Computed values

Calculations on an In dopant on a Co site (InCo) in PtCoO$_2$ delafossite (on 1 of 7 sublattice sites) with HSEsol yield an average DOS within approximately ±0.4 eV of the Fermi level of 0.092 states/eV per atom.

With PET-OMAD-S (machine-learned potential), we obtain for the neutral B vacancy (VB) in cubic In$_3$BN$_4$ (P-43m) (64-atom host supercell, chemical potentials taken from the elemental phases) a defect formation energy of 6.7 eV.